## Pmc21 MgZnO₂ doped with 2.6×10^21 cm^-3 Nb on Zn sites (12.5% substitution), ordered-alloy crystal, periodically repeated neutral dopant, fixed undoped r2SCAN cell, mirror-only (m) site, no spin–orbit coupling
TASK on r²SCAN geometries results
remark: not checked against measurements; the host is distorted throughout the cell; another form is close in energy, and other methods may prefer it
theoretical majority-channel Nb d gap-level centroid, E − E_VBM: 3.57 eV
theoretical low-energy edge of the majority-spin niobium d level in the forbidden gap, referenced to the valence band top: 3.55 eV
theoretical E_top of the majority-spin Nb d gap level − E_VBM: 3.58 eV
occupation of the in-gap Nb d level in the majority-spin channel: 100 %
Nb site-projected fraction of the majority-channel Nb d-like gap level: 80 %